Simulation summary

With DD-PBE0 on HSE06 geometries, we obtain for the N-C pair (N_O–C_O) in α-aluminum oxide [R-3c, #167] (charge +1, spin 1, about C1 symmetry, nucleus: Al with 5 O at 1.84 to 2.00 Å and 1 C at 2.14 Å, 2.14 Å from the atom with the most spin) (remark: the ground state is unsure; the isotropic part lacks core polarization) an isotropic ²⁷Al HFCC of 56.8 MHz and a b(²⁷Al) = (A_∥ − A_iso)/2 of 6.53 MHz. With DD-PBE0 on HSE06 geometries, we obtain for C on the Al site in w-aluminum nitride (charge -2, spin 1/2, about Cs symmetry, nucleus: Al with 4 N at 1.88 to 1.95 Å, 3.15 Å from the atom with the most spin, mean of 2 alike) (remark: this charge is never the stable one; the isotropic part lacks core polarization) an isotropic ²⁷Al HFCC of 43.9 MHz and a b(²⁷Al) = (A_∥ − A_iso)/2 of 2.70 MHz.